{"compound": "TlLa2InO6", "space_group": "P2_1/c, no. 14", "method": "HSE", "formation energy [eV per atom]": -2.32}
{"compound": "Sn2(PO4)Cl", "space_group": "P-1, no. 2", "method": "r2SCAN+rVV10", "formation energy [eV per atom]": -1.88}